DFT results

When K₂CuMnBr₆ in I4/m, #87 is calculated with r2SCAN+U+rVV10, the average net Bader charge per K atom is 0.87 e, the average net Bader charge per Cu atom is 0.82 e, the average net Bader charge per Mn atom is 1.36 e and the average net Bader charge per Br atom is -0.65 e.
When Ti8GaSi2 in C2/m is calculated with r2SCAN meta-GGA, the average net Bader charge per Ti atom is 0.71 e, the average net Bader charge per Ga atom is -1.60 e and the average net Bader charge per Si atom is -2.04 e.
We ran r2SCAN meta-GGA on Ca₂FeAuN in P4/mmm, #123 and found that its average net Bader charge per Ca atom is 1.39 e, its average net Bader charge per Fe atom is 0.34 e, its average net Bader charge per Au atom is -1.43 e and its average net Bader charge per N atom is -1.69 e.
We ran r2SCAN meta-GGA on MgCoNi in Amm2, #38 and found that its average net Bader charge per Mg atom is 1.58 e, its average net Bader charge per Co atom is -0.66 e and its average net Bader charge per Ni atom is -0.92 e.